| Formula | Functional | Remark | Reaction energy (each species adsorbed separately) [eV] |
|---|---|---|---|
| elementary step MoO2Br* + * → MoO2* + Br* on Mo(110) | RPBE//rev-vdW-DF2 | this method puts whole depositions too far uphill | -0.45 |
| the reaction RuH(PF2)2* → Ru(PF2)2* + H* on Ru(0001) | r2SCAN+rVV10//rev-vdW-DF2 | this method puts whole depositions too far uphill | -0.22 |